When Tl2CrO4 (Pnma) is measured, the density is 6.94 g/cm³. r2SCAN+rVV10 predicts that Tl2CrO4 (#62) has a density of 7.23 g/cm³, an energy above competing phases of -97 meV/atom and a cohesive energy of 4.39 eV/atom.
DFT-PBEsol gives NiRhSb6 (#12) a bulk modulus of 91 GPa.
HSE06 with spin-orbit coupling gives SiTeS (#14) an excess of the least direct gap over the band gap by HSE06 with spin-orbit coupling of 0.07 eV and a narrowing of HSE06's band gap by spin-orbit coupling of 0.03 eV.
DFT-r2SCAN predicts that the (112) surface of ThSi2 (I41/amd) has a work function of 3.82 eV.
the study of a defect in HSE06 (with r2SCAN's lattice and size correction) gives a Bi atom occupying a Be lattice site in Be2Ge2As3P (#5) a defect's deepest level by HSE06, from the nearer band edge of 0.34 eV.
the study of a defect (r2SCAN, against HSE06's band edges, with one trapped carrier's self-interaction removed) gives Cd on Si's site in α-Si3N4 (P31c) a defect's formation energy in mid-gap, under the growth that favours it of 4.30 eV.
Measurements on Ti (P63/mmc) find a mean surface energy of 1.7 J/m². r2SCAN+rVV10 predicts that a (11-22) slab of hcp Ti has a surface energy of 2.48 J/m².
DFT-r2SCAN predicts that β-Zr (Im-3m) (no spin) has a formation energy of 0.13 eV per atom.
DFT-r2SCAN predicts that Rb24Pb7MnF48 (#2) has a formation energy of -2.74 eV per atom.
r2SCAN+rVV10 predicts that MgV2Ru3 (#164) has a mean surface energy of the equilibrium shape of 2.95 J/m², a flatness of the equilibrium shape of 1.03, an elongation of the equilibrium shape of 1, a sphericity of the equilibrium shape of 0.97 and a formation energy of a 5 nm particle of -0.010 eV per atom.
DFT-r2SCAN gives Y8As4S3 (#12) a net magnetic moment of 0.00 μB per atom.
DFT-r2SCAN predicts that ThFeAsN (#129) has a bulk modulus of 90 GPa.
G₀W₀@r2SCAN predicts that orthorhombic CaBi2Ta2O9 has a computed band gap by G0W0 of 4.72 eV.
DFT-r2SCAN gives a (120) slab of NdGaO3 (#62) a surface energy of 1.44 J/m².
DFT-HSE06 predicts that monoclinic AlNbO4 (#12) has a computed least direct gap of 5.47 eV, a density of 4.36 g/cm³ and an energy above competing phases of -31 meV/atom.
DFT-HSE06 predicts that Tl2CdSnTe4 (#121) has a complexity factor of the holes in HSE06 of 1.4, a hole mass in HSE06, in the lightest direction of 0.29 mₑ, a hole mass in HSE06, in the heaviest direction of 1.51 mₑ, a least vertical distance from the holes' band to the next, near its edge, in HSE06 of 0.59 eV, an assured complexity factor of the holes in HSE06 of 1.4 and an assured density-of-states mass of the holes in HSE06 of 0.50 mₑ.
DFT-r2SCAN gives Fe5Ge2B (I4/mcm) a share of the equilibrium shape on {001} of 5.3 %.
DFT-r2SCAN predicts that YAlO3 (Pnma) has a shear modulus of 125 GPa and a Young's modulus of 314 GPa.
DFT-r2SCAN predicts that TaRu2Be (#225) has a shear modulus of 85 GPa and a Young's modulus of 230 GPa.
DFT-r2SCAN predicts that the (111) surface of V6FeAl (Pm-3) has a work function of 3.78 eV.
DFT-r2SCAN predicts that a neutral vacancy on the Hf sublattice in orthorhombic SrHfO3 (#62) has a change of the net moment by a vacancy of 0.00 μB.
TASK gives MgGa2SiN4 (#31) a computed excess of the least direct gap over the band gap in TASK of 0.08 eV.
r2SCAN+U gives Sr7CuW16O48 (P1) a shear modulus of 35 GPa and a Young's modulus of 93 GPa.
DFT-r2SCAN predicts that Hf4ON (#14) (remark: 33% if the elements aren't told apart) has a share of the equilibrium shape on its main form of face of 26 %.